Computed values

formula, symmetry, system, theory, "static permittivity, as AMSET was given it", polar phonon's effective energy [meV]
RaBaCe2As4, Imma, "temperature: 600, bands: hse06, carriers: holes, doping: 19", phonons at Γ and the response to a field (r2SCAN+rVV10), 30.2, 23
rhombohedral MgSb₂I₂, No. 160, "temperature: 600, bands: hse06, carriers: electrons, doping: 19", phonons at Γ and the response to a field (r2SCAN+rVV10), 8.7, 24
orthorhombic AuSbTe, No. 19, -, phonons at Γ and the response to a field (r2SCAN+rVV10), 25.5, 13
tetragonal Be₃As₂, No. 122, "temperature: 300, bands: hse06, carriers: electrons, doping: 19", phonons at Γ and the response to a field (r2SCAN+rVV10), 16.3, 53
Tl3InTe4, I-42m, "temperature: 600, bands: hse06, carriers: electrons, doping: 19", phonons at Γ and the response to a field (r2SCAN+rVV10), 33.4, 9
tetragonal BeCu₂GeS₄, No. 121, -, phonons at Γ and the response to a field (r2SCAN), 10.0, 50
hexagonal SnKSb, No. 186, "temperature: 600, bands: hse06, carriers: electrons, doping: 19", phonons at Γ and the response to a field (r2SCAN), 13.2, 15
monoclinic SnPb₂GeTe₄, No. 8, "temperature: 600, bands: hse06, carriers: electrons, doping: 19", phonons at Γ and the response to a field (r2SCAN+rVV10), 163.2, 16
orthorhombic SiAs₂, -, "temperature: 300, bands: hse06, carriers: holes, doping: 19", phonons at Γ and the response to a field (r2SCAN), 9.4, 38
monoclinic InSbO₄, No. 14, "temperature: 300, bands: hse06, carriers: electrons, doping: 19", phonons at Γ and the response to a field (r2SCAN), 11.8, 60
tetragonal Nb₂MgCu₄Te₈, No. 115, -, phonons at Γ and the response to a field (r2SCAN), 9.4, 24
orthorhombic BaB₂Se₆, No. 64, "temperature: 300, bands: hse06, carriers: holes, doping: 19", phonons at Γ and the response to a field (r2SCAN+rVV10), 13.1, 9